DFT results

With r2SCAN+U, we obtain for the strontium manganese hafnium oxide Sr2MnHfO6 (No. 87) (T = 600 K) a cubic force at classical thermal amplitudes (% of harmonic) of 17, a 4ph percentage of the scattering rate of heat-carrying modes of 24 and a wave-like tunneling share of κL in percent of 29.